- ScInSnF6 [P3m1]: r²SCAN+rVV10 monolayer thickness excluding van der Waals radii 3.62 Å, lattice strain on going from bulk to free-standing monolayer -0.6 %, interlayer spacing in the crystal 4.81 Å, shortest interatomic distance between layers 3.19 Å
- ZnGaInO4 [P2/m, monoclinic], N–W complex (N_O–W_In), ordered alloy: HSE06 binding energy E_b for N_O^× + W_In^•• -> (N_O–W_In)^•• (energy released on pairing) 1.69 eV, binding energy E_b for N_O′ + W_In^•• -> (N_O–W_In)^• (energy released on pairing) 1.36 eV
- CrScN2(10-14) surface [R-3m, rhombohedral], top layer CrScN2, then CrScN2: r2SCAN outward displacement of the outermost N atoms relative to the slab centre -0.02 Å, outward displacement of the outermost Sc atoms relative to the slab centre 0.01 Å, outward displacement of the outermost Cr atoms relative to the slab centre -0.14 Å
- CdNaAs [Pnma, orthorhombic], H in an interstitial position, growth conditions giving the lowest defect formation energy: r²SCAN with HSE06 band edges midgap formation energy 0.98 eV
- Ca2PdAl3 [P63/mmc], (0001) surface, ending in half a plane of Pd over Ca: r2SCAN work function 2.2 eV
- NdNaSe2(10-11) surface [R-3m, rhombohedral], top layer half a layer of Na, then Se: r²SCAN+rVV10 γ_surf 0.8 J/m^2
- CrCoO4(011) surface [Cmcm, orthorhombic], top layer 4 O, then Cr, from the bulk band edges: r²SCAN+U EA 5.8 eV
- RuNiCa2O6(001) surface [C2/m, monoclinic], top layer Ni, then O: r2SCAN work function 4.2 eV
- (GdxLa1−x)2Sn2O7 (x = 0.625) [Fd-3m, cubic], chemically disordered alloy: r2SCAN mean nearest-neighbour Gd–O distance 2.48 Å, mean nearest-neighbour La–O distance 2.54 Å
- CsOH·3H2O [P2_1/c, monoclinic], Cl-for-O substitution, crystallographic site 4e, x/a = 0.0, y/b = 0.71, z/c = 0.1: r²SCAN+rVV10 with HSE06 band edges (+/−) charge transition level above the VBM 4.21 eV, (+/−) charge transition level below the CBM 2.30 eV
- ordered InAs0.75P0.25 [P-43m, cubic], H in an interstitial position: r²SCAN+rVV10 with HSE06 band edges (+/0) charge transition level above the VBM 0.65 eV, (+/0) charge transition level below the CBM 0.00 eV
- Al2Co3Mo(103) surface [P4/mmm, tetragonal], top layer Al2Co3Mo, then Al2Co3Mo: r2SCAN γ_surf 2.5 J/m^2
- Sc4GeS2(100) surface [Cmcm, orthorhombic], top layer Sc4GeS2, then Sc4GeS2: r2SCAN γ_surf 1.5 J/m^2
- zircon-type VLuO4 [I4_1/amd, tetragonal], Lu vacancy defect: r²SCAN with HSE06 band edges (remark: further charges may be stable) ZPL position for electron capture by a center of charge -2 2.57 eV, lattice reorganization energy λ (e⁻ capture, initial q = -2) 0.64 eV, average phonon energy for electron capture in charge state -2 69 meV, lower limit of the Huang-Rhys parameter for electron capture at q = -2 9.3, classical ΔE_b for nonradiative electron capture at charge -2 1.45 eV, photoluminescence peak energy for radiative recombination of a conduction-band electron with the defect in charge state -2 1.93 eV
- Zr5S8(10-11) surface [R-3m, rhombohedral], top layer half a layer of S, then 2 Zr and, on the other side, top layer half a layer of S, then 3 Zr: r2SCAN average surface energy of the two slab faces 0.83 J/m^2, mean direction-averaged surface stress (tensile positive) 1.2 N/m
- InP, S–vacancy complex (S_P–Vac_In): HSE06 (remark: S_P–v_In(+1) can rearrange into a lower defect; S_P–v_In can rearrange into a lower defect) (+/0) charge transition level above the VBM 0.08 eV, (+/0) charge transition level below the CBM 1.27 eV